At the r2SCAN meta-GGA level, Cd2RuC6N6 (P-31m) shows a rms displacement along one axis at 0 K (Cd) of 0.042 Å, a rms displacement along one axis at 0 K (Ru) of 0.037 Å, a rms displacement along one axis at 0 K (C) of 0.062 Å and a rms displacement along one axis at 0 K (N) of 0.072 Å.
According to r2SCAN meta-GGA, Bi2O3 (P21/c) has a rms displacement along one axis at 0 K (Bi) of 0.034 Å and a rms displacement along one axis at 0 K (O) of 0.064 Å.
According to r2SCAN meta-GGA, TaRhBa2O6 (P6_3/mmc) has a rms displacement along one axis at 0 K (Ba) of 0.036 Å, a rms displacement along one axis at 0 K (Rh) of 0.029 Å, a rms displacement along one axis at 0 K (Ta) of 0.026 Å and a rms displacement along one axis at 0 K (O) of 0.057 Å.
According to r2SCAN+rVV10, ZnDyCsTe3 (Cmcm) has a rms displacement along one axis at 0 K (Cs) of 0.051 Å, a rms displacement along one axis at 0 K (Dy) of 0.038 Å, a rms displacement along one axis at 0 K (Zn) of 0.052 Å and a rms displacement along one axis at 0 K (Te) of 0.041 Å.
At the r2SCAN meta-GGA level, PtNa2O2 (Immm) shows a rms displacement along one axis at 0 K (Na) of 0.063 Å, a rms displacement along one axis at 0 K (Pt) of 0.030 Å and a rms displacement along one axis at 0 K (O) of 0.055 Å.
At the r2SCAN meta-GGA level, PdRb2F6 (Fm-3m) shows a rms displacement along one axis at 0 K (Rb) of 0.054 Å, a rms displacement along one axis at 0 K (Pd) of 0.041 Å and a rms displacement along one axis at 0 K (F) of 0.073 Å.
At the r2SCAN+U level, SrFePO4F2 (P2_1/c) shows a rms displacement along one axis at 0 K (Sr) of 0.046 Å, a rms displacement along one axis at 0 K (Fe) of 0.039 Å, a rms displacement along one axis at 0 K (P) of 0.040 Å, a rms displacement along one axis at 0 K (O) of 0.060 Å and a rms displacement along one axis at 0 K (F) of 0.061 Å.
At the r2SCAN meta-GGA level, Zr9Mo4Fe (P63/mmc) shows a rms displacement along one axis at 0 K (Zr) of 0.039 Å, a rms displacement along one axis at 0 K (Mo) of 0.035 Å and a rms displacement along one axis at 0 K (Fe) of 0.045 Å.
According to r2SCAN+U, PbMn(SO4)2 (P43212) has a rms displacement along one axis at 0 K (Pb) of 0.038 Å, a rms displacement along one axis at 0 K (Mn) of 0.047 Å, a rms displacement along one axis at 0 K (S) of 0.044 Å and a rms displacement along one axis at 0 K (O) of 0.067 Å.
According to r2SCAN meta-GGA, LiZnPO4 (Pna21) has a rms displacement along one axis at 0 K (Li) of 0.081 Å, a rms displacement along one axis at 0 K (Zn) of 0.044 Å, a rms displacement along one axis at 0 K (P) of 0.042 Å and a rms displacement along one axis at 0 K (O) of 0.059 Å.
At the r2SCAN meta-GGA level, PdY3 (Pnma) shows a rms displacement along one axis at 0 K (Y) of 0.044 Å and a rms displacement along one axis at 0 K (Pd) of 0.045 Å.
According to r2SCAN+U, VGaIn2O6 (R3) has a rms displacement along one axis at 0 K (In) of 0.033 Å, a rms displacement along one axis at 0 K (Ga) of 0.036 Å, a rms displacement along one axis at 0 K (V) of 0.037 Å and a rms displacement along one axis at 0 K (O) of 0.053 Å.